Ba2AuBi (space group Fm-3m) by HSE06 => computed VBM–CBM gap 0.8 eV
Tl2BaTe2 (space group P-3m1) by G0W0 with spin-orbit coupling => computed VBM–CBM gap 2.1 eV
Ge2Te3 (space group C2/c) by HSE06 => computed VBM–CBM gap 1.5 eV
Tl2BaO2 (space group R-3m) by HSE06 => computed VBM–CBM gap 2.4 eV
In₅SnSb₃Te (space group No. 1) by HSE06 (remark: without spin-orbit coupling) => computed VBM–CBM gap 0.2 eV
ordered Sn₀.₂₅Ge₀.₅Si₀.₂₅ (space group No. 122) by HSE06 => computed VBM–CBM gap 1.0 eV
Na₂USe₃ (space group No. 12) by HSE06 => computed VBM–CBM gap 2.2 eV
AgSbSe (space group No. 62) by HSE06 => computed VBM–CBM gap 0.6 eV
LaMg4Ag2 (space group P42/mnm) by r2SCAN => computed VBM–CBM gap 0.0 eV
AgCd₂GaO₄ (space group No. 82) by HSE06 => computed VBM–CBM gap 1.1 eV
Ca₁₀V₆O₂₅ (space group No. 174) by HSE06 => computed VBM–CBM gap 3.8 eV
K₂Te₃ (space group No. 62) by r2SCAN+rVV10 => computed VBM–CBM gap 0.8 eV
2H delafossite CuAlO₂ by HSE06 => computed VBM–CBM gap 3.5 eV
NaBe₄P₃ (space group No. 166) by HSE06 => computed VBM–CBM gap 1.4 eV
Pb₂IClF₂ (space group No. 129) by HSE06 => computed VBM–CBM gap 3.0 eV
Tl₅Nb₂S₄Br₉ (space group No. 71) by r2SCAN+rVV10 => computed VBM–CBM gap 1.9 eV